Simulation summary

[HSE06 ΔSCF on r2SCAN+rVV10 geometries] amorphous HfO₂ bearing 6.7 fluorine atoms per square nanometer, surface Hf atom (bonded to 5 O and F, and to Cl of the adsorbate; 3.4 Å below the adsorbate-free surface's top heavy atom) beside intact adsorbed SiMe3Cl, surface coverage 0.84 nm⁻² (remark: its lab check passed, but had no case like this; one small patch, and a learned potential made the glass; the surface is metastable, as it has a lower form; less sure for a transition metal in a compound): Hf 4f7/2 binding energy shift relative to the substrate peak = 0.71 eV